Computed values

r2SCAN run on Sc7WSi16 [C2, monoclinic], intermediate defect pair finished: shortest W–W distance = 4.767 Å
r2SCAN run on Sc6WSi7 [P-1], close pair finished: shortest W–W distance = 3.249 Å